{"formula": "Mg4SeTe3", "sg": "R3m, #160", "case": "biaxial ε∥ = -2.4%, (0001) plane", "xc": "DFT-r2SCAN", "calculated smallest direct gap [eV]": 2.529}
{"formula": "O4PtTe", "sg": "I-4, #82", "xc": "TM", "calculated smallest direct gap [eV]": 0.580}
{"formula": "PtRb2S2", "sg": "Immm, #71", "xc": "DFT-r2SCAN", "calculated smallest direct gap [eV]": 2.133}
{"formula": "Cs3RbTe2", "sg": "P-4m2, #115", "xc": "RS-DDH+SOC", "calculated smallest direct gap [eV]": 3.339}
{"formula": "BeCdSSe", "sg": "Cm, #8", "xc": "DFT-HSE06", "calculated smallest direct gap [eV]": 2.437}
{"formula": "C3Si2Zr", "sg": "Imm2, #44", "case": "biaxial ε∥ = -2.4%, (100) plane", "xc": "DFT (LDA)", "calculated smallest direct gap [eV]": 0.179}
{"formula": "AlN5Sc2Y2", "sg": "Immm, #71", "xc": "DFT-r2SCAN", "calculated smallest direct gap [eV]": 1.086}
{"formula": "CsKBr2", "sg": "Fm-3m", "xc": "DD-RSH-CAM", "calculated smallest direct gap [eV]": 7.188}
{"formula": "O3PtSr", "sg": "P63mc, #186", "xc": "TPSS", "calculated smallest direct gap [eV]": 2.089}
{"formula": "BaSn2Te4Tl2", "sg": "C2/m, #12", "case": "-3% strain applied along the [010] axis", "xc": "DFT-HSE06", "calculated smallest direct gap [eV]": 1.093}
{"formula": "GaLaLi2O4", "sg": "I-42m, #121", "xc": "HSEsol", "calculated smallest direct gap [eV]": 6.087, "mh* (harmonic average over directions) [m_0]": 1.677, "Voigt–Reuss–Hill shear modulus [GPa]": 55.43, "Young's modulus (Voigt–Reuss–Hill average) [GPa]": 145.1, "C11 [GPa]": 255.3, "C12 [GPa]": 83.80}
{"formula": "orthorhombic iron diselenide", "case": "4 GPa", "xc": "DFT-PBEsol", "calculated smallest direct gap [eV]": 0.950}
{"formula": "As2BeSi", "sg": "I-42d, #122", "case": "in the BeSiP2 lattice", "xc": "evGW0@r2SCAN", "calculated smallest direct gap [eV]": 1.346}
{"formula": "NaAuF6", "sg": "R-3m", "case": "at 1.5 GPa", "xc": "DFT-HSE06", "calculated smallest direct gap [eV]": 4.490}
{"formula": "CoNbPb", "sg": "F-43m, #216", "xc": "DD-PBE0", "calculated smallest direct gap [eV]": 1.389}
{"formula": "Mg5S4Te", "sg": "I-4m2, #119", "xc": "HISS", "calculated smallest direct gap [eV]": 3.229}